First-principles data

We ran r²SCAN+rVV10 on tetragonal Tl₂BeSnTe₄ in #121 and found that its V/N is 30.7 Å^3/atom.